Calculated properties

HfCl4 adsorbed on 4H-SiC(0001), with one OH on each top Si atom, coverage 1.02 per nm², intact
functional: RPA@PBEsol//r2SCAN+rVV10
remark: not checked against measurements; an idealized termination
energy of adsorption, negative when adsorption is favorable: -0.30 eV

C at the Σ19 (116)[1-10] STGB in bcc Mo, substituting on the most compressed Mo site, one solute atom per 0.61 nm²
functional: r2SCAN
remark: this method missed its lab check; the solute relaxes over 1 Å off that site
segregation energy with respect to the interstitial solute in bulk Mo (negative if bound): -1.77 eV

the gas-phase dissociative electron attachment e⁻ + Ga(MeCp)Me2 → Ga(MeCp)Me + CH3⁻
functional: ωB97M-V//ωB97X-D3(BJ)
remark: not checked against measurements
thermochemical threshold at 0 K: 3.06 eV

wurtzite Al0.83Sc0.17N with In on 12.5% of the cation sites, stress-free, one quasi-random Al34Sc8In6N48 cell, uniform polarization reversal through the layered hexagonal structure
functional: PBEsol
remark: the same calculation in r2SCAN+rVV10 missed its lab check; real films switch at far lower fields
intrinsic coercive field from the maximum slope of the switching path, forward: 19.9 MV/cm
intrinsic Ec from the steepest slope of the path (backward): 20.3 MV/cm

bilayer of WSSe (Se-W-S from the bottom) on WSe2 sliding from AbA BaB to AbA CbC stacking, sites lettered from the bottom, anions in capitals, strained to a common lattice
functional: optB86b-vdW
remark: not checked against measurements
cell parameter a: 3.262 Å
shift in the vacuum electrostatic potential step, Δ(V_above − V_below): 6.8 mV
switchable 2D polarisation (half the magnitude of the change in vertical dipole per unit area): 0.030 pC/m

gaseous GeCl2(NMe2), name: dichloro(dimethylamido)germanium
functional: PBE0-D3(BJ)//ωB97X-D3(BJ)
remark: not checked against measurements
first vertical ionization energy: 8.18 eV
adiabatic ionization energy: 7.42 eV
vertical first electron affinity: 2.00 eV
electron affinity (adiabatic): 2.90 eV
anion vertical detachment energy: 3.68 eV

tetragonal P42/nmc ZrO2 with Tm substituting 18.8% of the cation sites and charge-compensating vacancies on 4.69% of the O sites, stress-free, one quasi-random Zr26Tm6O61 cell
functional: r2SCAN+rVV10
remark: not checked against measurements; nearer to cubic than to tetragonal
shortest axis of the pseudocubic unit cell: 5.131 Å
length of the middle pseudocubic axis: 5.132 Å
longest edge of the pseudocubic cell: 5.138 Å

substitutional C on the S site in freestanding 2H-MoS2 monolayer
functional: rev-vdW-DF2
remark: such values missed their lab check
(0/-) acceptor level above the valence band: 1.32 eV
(0/-) acceptor level below the conduction band: 0.41 eV
CTL (0/-1) w.r.t. vacuum: -4.84 eV

gas-phase dissociative electron attachment e⁻ + InH3(NMe3) → InH2(NMe3) + H⁻
functional: ωB97M-V//ωB97X-D3(BJ)
remark: not checked against measurements
thermochemical threshold at 0 K: 2.45 eV

beta-Si3N4, point defect Si_{i}, net spin 1 μB at charge -1 and 0 μB at charge -2
functional: r2SCAN + one-dimensional multiphonon theory with HSE06 coupling
remark: other routes probably dominate; depends on where the coupling is taken; such values missed their lab check badly, and real capture can be far faster
electron capture cross-section σn at 300 K via direct multiphonon emission, defect charge q = -1 before capture: 6.1e-20 cm²

TS2 for cleavage of the Al–N bond of the AlN model cluster Al(OH)2(H2O)-NHAl(OH)2(H2O) by H2SO4 in water, 3 further explicit waters, etchant at 1 mol/L, its parts already together, a path on which the metal first binds the new group; at this point: Al-N breaks
functional: ωB97M-V/SMD//B3LYP-D4
Wiberg index of the scissile Al–N bond to the leaving group: 0.07
q_IAO(central Al): 1.54 e
IAO atomic charge on the departing N atom: -1.09 e

ZnInGaO4 (space group No. 160), point defect W_{i}
functional: r2SCAN
remark: the guest may have taken a host atom's site; this charge state isn't settled
Q_Bader(W), q = +6: 3.05 e
Q_Bader(W), q = +5: 2.74 e
Q_Bader(W), q = +4: 2.64 e